Computed values

When Ag (Fm-3m) is measured, the work function is 4.74 eV.
Task: estimate the DFT-r2SCAN result for the (10-10) surface plane of 4H-Ag (space group P6_3/mmc) (Ag-terminated, with 2 Ag beneath).
Answer: workfunction 4.35 eV

Task: estimate the DFT-r2SCAN result for the (100) surface plane of AuCu4Er (space group F-43m) (terminated by half a layer of Cu, with Er beneath).
Answer: workfunction 3.78 eV

Q: What does DFT-r2SCAN give for the (110) surface plane of GaSiZr4 (space group I422) (Zr-terminated, with GaSi beneath)?
A: The workfunction is 3.18 eV.

Q: What does DFT-r2SCAN give for the (001) surface of ScRe2O6 (space group P21/c) (ending in O over O and Re)?
A: The workfunction is 4.36 eV.

Q: What does DFT-r2SCAN give for the (100) surface of NdNi4Cd (space group F-43m) (ending in Cd over 2 Ni)?
A: The workfunction is 4.24 eV.

Task: estimate the DFT-r2SCAN result for the (001) surface plane of As2Hf (space group Pnma) (As-terminated, with As beneath).
Answer: workfunction 5.47 eV

Q: What does DFT-r2SCAN give for the (001) surface plane of Sn10Y11 (space group I4/mmm) (terminated by half a layer of Sn, with 4 Y beneath)?
A: The workfunction is 4.03 eV.

Task: estimate the DFT-r2SCAN result for the (210) surface plane of RhSSb (space group P2_13) (terminated by 2 Sb, with 2 Rh beneath).
Answer: workfunction 4.77 eV

Q: What does DFT-r2SCAN give for the (001) surface plane of alpha-ThSi2-type CaSi2 (terminated by half a layer of Si, with Ca beneath)?
A: The workfunction is 4.29 eV.

Q: What does DFT-r2SCAN give for the (100) surface plane of GaIn4Zn (space group I422) (ZnGa-terminated, with 2 In beneath)?
A: The workfunction is 4.22 eV.

Task: estimate the DFT-r2SCAN result for the (100) surface plane of A15 GeMo3 (terminated by half a layer of Mo, with Mo2Ge beneath).
Answer: workfunction 4.34 eV

Task: estimate the DFT-r2SCAN result for the (10-10) surface plane of BeCe3CrS7 (space group P6_3) (S-terminated, with S and Ce beneath).
Answer: workfunction 4.71 eV